DFT results

compound  space group  system  functional  remark  result
rhombohedral Al4NP3  R3m  Sb atom occupying a P lattice site (site 3 of 3), 1 in every 12 substituted  r2SCAN+rVV10  -  substitution energy 2.25 eV
trigonal Cd3STe2  P3m1  (11-20) facet, slab thickness = 6.6 Å  WC  doubtful: it includes the strain energy of another functional's geometry  surface energy 0.33 J/m2